Compound  Symmetry  Case  Theory  Remark  Result
reaction Ru(C6H6)* + O* → Ru(cyclo[CCHCHCHCHCH])* + OH* on Ru(0001)  -  -  harmonic transition-state theory on r²SCAN+rVV10//rev-vdW-DF2  the same calculation in rev-vdW-DF2 missed its lab check on barriers  log10 of the forward rate constant in site⁻¹ s⁻¹ at 200 °C and unit coverages -6.2; log10 of the forward rate constant in site⁻¹ s⁻¹ at 300 °C and unit coverages -3.0; log10 of the forward rate constant in site⁻¹ s⁻¹ at 400 °C and unit coverages -0.7; log10 kb (s⁻¹ per site, unit coverages) at 300 °C 1.4
O-precovered Mo(110) (θ = 0.5 ML, threefold hollows, 2×1 structure)  -  reaction SiMe3(NMe2) → SiMe3* + NMe2* (SiMe3(NMe2) = (dimethylamino)trimethylsilane), 1.12 nm² cell, gas at 10 Pa  transition-state theory on rev-vdW-DF2//r²SCAN+rVV10  this method missed its lab check on sticking probabilities; the product can fall back, so it assumes a further step that takes 1 s  log10 of the net turnover frequency in s⁻¹ at 150 °C, neglecting competing reactions -2.3; log10 of the net turnover frequency in s⁻¹ at 250 °C, neglecting competing reactions -2.6; log10 of the net turnover frequency in s⁻¹ at 350 °C, neglecting competing reactions -4.1; log10 of the net turnover frequency in s⁻¹ at 450 °C, neglecting competing reactions -5.6
OH⁻ attack on a Si(OH)F2-OSiH3 cluster representing SiO2 with Si–O bond rupture in aqueous medium  -  3 further explicit waters, etchant at 1 mol/L, associative path  ωB97M-V/C-PCM//B3LYP-D4  this method missed its lab check  largest free energy barrier at 25 °C measured from the reactants or any preceding minimum 56.4 kJ mol⁻¹; base-10 logarithm of the per-bond Eyring rate in s⁻¹ at 25 °C and an etchant concentration of 1 mol L⁻¹ 2.9
amorphous InGaZnO4  -  O atom (bonded to 1 Ga and 2 Zn; 2.92 Å from the defect) at interstitial H (charge -1; as H on metal; nearest metals Zn at 1.7 Å, Zn at 1.7 Å, Ga at 2.8 Å, Zn at 3.4 Å and Ga at 3.5 Å)  r2SCAN meta-GGA  not checked against measurements; a learned potential made the glass; usually not the lowest form at this charge; includes a lasting rearrangement of the glass; without the cell's charged background, about 0.2 eV higher per unit of positive charge; with the core hole its sign may differ  initial-state O 1s core-level binding energy shift relative to the O average in the defect-free film -0.48 eV; O 1s binding energy shift without final-state effects, relative to the same atom in the absence of the defect -0.14 eV
gas-phase dissociative ionization e⁻ + GeCl2(NMe2) → GeCl2 + NMe2⁺ + 2 e⁻  -  -  PBE0-D3(BJ)//ωB97X-D3(BJ)  not checked against measurements; a ground state's spin is unsure; the ion is taken intact, though it has a lower isomer  thermochemical threshold at 0 K 9.94 eV
gaseous FeBr(CO)⁻  -  triplet, anion of: bromo(carbonyl)iron  ωB97X-D3(BJ)  -  Fe–Br interatomic distance 2.346 Å; Fe–C interatomic distance 1.715 Å; ∠Br–Fe–C 180 deg
gas-phase dissociation IrCp(C4H6)⁻ (rearranged) → Ir(C4H6)⁻ + Cp  -  ligand: butadiene  ωB97M-V//ωB97X-D3(BJ)  not checked against measurements; the ion is at best metastable  0 K dissociation energy 3.79 eV
initially unpassivated, dimerized germanium (100) in the buckled p(2×2) structure, after adsorbing 4.7 bromine atoms per nm²  -  reaction HBr(g) → Br(surface) + 1/2 H2(g), 1.28 nm² cell  RPBE//r²SCAN+rVV10  r2SCAN+rVV10 missed its lab check on metals  integral reaction energy at this coverage, averaged from zero coverage -0.96 eV
the reaction Mo(NH)F3* + H* → Mo(NH)F2* + HF* on Mo/N-terminated β-Mo2N(001)  -  -  harmonic transition-state theory on RPBE//rev-vdW-DF2  -  log10 of the forward rate constant in site⁻¹ s⁻¹ at 200 °C and unit coverages -9.7; log10 of the forward rate constant in site⁻¹ s⁻¹ at 300 °C and unit coverages -5.6; log10 of the forward rate constant in site⁻¹ s⁻¹ at 400 °C and unit coverages -2.6; log10 kb (s⁻¹ per site, unit coverages) at 300 °C 7.1
4H-SiC  P63mc  B on C's site next to interstitial C, in its lowest form at each charge  DD-r²SCAN  not checked against measurements  minimum principal component of the elastic dipole tensor, charge state -1, Fermi level at the valence band maximum (positive for expansion) 16.3 eV; middle principal elastic dipole moment at charge -1, Fermi level at VBM (sign convention: positive expands the crystal) 22.6 eV; largest principal value of the elastic dipole tensor in charge state -1 with the Fermi level at the VBM (positive for lattice expansion) 29.0 eV
gas-phase reaction As(OH)3 → As(OH)2 + OH  -  -  a collision-limit estimate on ωB97M(2)//PBE0-D3(BJ)  not checked against measurements  log10(k∞,max/s⁻¹) at 200 °C -24.5; log10(k∞,max/s⁻¹) at 300 °C -17.0; log10(k∞,max/s⁻¹) at 400 °C -11.8
amorphous Ta2O5 with 4.7 OH per nm², carrying the product of O-H* + MoO2Cl2 → O-MoO2Cl* + HCl  -  reaction MoO2Cl* + H2 → MoHO2* + HCl, 1.27 nm² cell, gas at 10 Pa  transition-state theory on optB88-vdW//r²SCAN+rVV10  not checked against measurements; one patch of a glass that a learned potential made; the precursor's own reaction is doubtful; the reference surface relaxed to a lower form; the slab has a lower form  activation energy of the reaction from the adsorbed state, from the local Arrhenius slope at 250 °C 1.43 eV; lg(k/s⁻¹) for the reaction starting from the adsorbed state, 250 °C -3.6; log10 of the backward rate constant (s⁻¹) at 250 °C 9.6; Arrhenius activation energy for product desorption into the gas phase at 250 °C 0.33 eV; log10 of the first-order rate constant for desorption of the gaseous product in s⁻¹ at 250 °C 11.8; log10 of the reaction probability per surface collision at 250 °C -16.6
splitting of the silicon model compound Si(OH)3-SiH3 at the Si-Si bond by the F⁻ anion in water  -  2 further explicit waters, etchant at 1 mol/L, associative path  ωB97M-V/SMD//B3LYP-D4  this method missed its lab check; B3LYP-D4 and ωB97M-V disagree, so the saddle may be misplaced  largest free energy barrier at 25 °C measured from the reactants or any preceding minimum 35.0 kJ mol⁻¹; base-10 logarithm of the per-bond Eyring rate in s⁻¹ at 25 °C and an etchant concentration of 1 mol L⁻¹ 6.7; log k2 (Eyring, per bond, k2 in M⁻¹ s⁻¹, 25 °C, infinite dilution) 6.7
GaN  P63mc  wurtzite structure, in compression along [0001], other stresses relaxed  RPBE  -  true compressive stress at 12% compression 30.3 GPa; true compressive stress at 13.3% compression 30.3 GPa; true compressive stress at 14% compression 30.0 GPa; true compressive stress at 15% compression 29.7 GPa; true compressive stress at 16% compression 26.8 GPa
gaseous LaCl2(NMe2)  -  name: dichloro(dimethylamido)lanthanum  ωB97X-D3(BJ)  -  central atom–ligand distance d(La–Cl) 2.634 Å; La–N interatomic distance 2.236 Å; Cl–La–Cl interatomic angle 128 deg; narrowest Cl–La–N angle 115 deg; largest Cl–La–N bond angle 116 deg
unfunctionalized TiN(100)  -  ordered monolayer of the alkyne C14H26 (R-C≡CH → RCC* + ½ H2, R = dodecyl), 3.2 molecules per nm², 2 per cell  optB88-vdW on rev-vdW-DF2 geometries  not checked against measurements  per-molecule reaction energy ΔEr (from the uncoated surface and gaseous reactant, ΔEr < 0 favorable) -1.79 eV
isolated neutral Co–Ge diatomic system  -  lowest electronic state found, relative to the separate atoms  scalar-relativistic LDA  not checked against measurements  interaction potential at an internuclear distance of 2 Å -4.153 eV
aqueous [MoO2F2(H2O)2]  -  distorted octahedral, singlet  ωB97M-V/SMD//B3LYP-D4 with no outer waters  -  net atomic charge of molybdenum from intrinsic atomic orbitals 1.98 e; average IAO charge per F ligand -0.55 e; IAO atomic charge averaged over the oxo O atoms -0.57 e; mean IAO charge of the aqua ligands 0.13 e; net atomic charge of the most positive H from IAO population analysis 0.439 e
unimolecular decomposition of RuClBr2(g) to RuClBr(g) and Br(g)  -  -  PBE0-D3(BJ)//ωB97X-D3(BJ)  not checked against measurements  bond dissociation energy D_0 2.02 eV
non-crystalline SiO2 with 4.1 surface OH groups per square nanometer  -  tetrakis(tert-butoxo)hafnium adsorbed on a full inhibitor layer of bis(dimethylamino)dimethylsilane (bound by SiMe2(NMe2)2 + H* → SiC4H12N* + C2H7N; 2.1 per nm²), less one molecule per cell,, 1.45 nm² cell  rev-vdW-DF2//r²SCAN+rVV10  not checked against measurements; crowded by its periodic images; one patch of a glass that a learned potential made; the reference layer relaxed to a lower form; the slab has a lower form  energy of molecular adsorption, with negative values meaning bound -0.90 eV
hcp Ru(0001) / about 20 Å of melt-quenched TaN / hcp Ru(0001) junction  -  the lowest in energy of 3 small samples, listed from the bottom up, close-packed rows parallel  RPBE  the same calculation in r2SCAN missed its lab check; a learned potential made the glass  minimum rigid work of separation over all cuts 3.29 J/m2; work of separation after relaxation at the weakest rigid cleavage plane 1.24 J/m2; rigid W_sep of the interface between lower Ru and TaN 3.94 J/m2; rigid work of separation between the TaN and the upper Ru 4.24 J/m2
gas-phase dissociative electron attachment e⁻ + HiPr-fmd → CH3CHNHCHNCH(CH3)2⁻ + CH3  -  parent molecule: N,N'-diisopropylformamidine  r²SCAN-D4//ωB97X-D3(BJ)  not checked against measurements  thermochemical threshold at 0 K 3.01 eV
Si-doped polar orthorhombic (Pca2_1) HfO2 with Si on 6.25% of cation sites, the dopants filling adjacent cation planes normal to the polar phase's c axis in turn  -  stress-free, Hf30Si2O64 cell, single domain, axis 1 the long one and 3 along the polarization as counted from fluorite  DFT-LDA  not checked against measurements  C11 363 GPa; C22 394 GPa; C33 403 GPa; C23 140 GPa; C13 123 GPa; C12 146 GPa
isolated neutral Fe–Br diatomic system  -  lowest electronic state found, classical scattering by the repulsive part of the potential, by centre-of-mass energy  scalar-relativistic ωB97M-V  not checked against measurements  transport cross section at 100 eV 3.77 Å²; transport cross section at 300 eV 2.36 Å²; transport cross section at 1000 eV 1.27 Å²; transport cross section at 3000 eV 0.635 Å²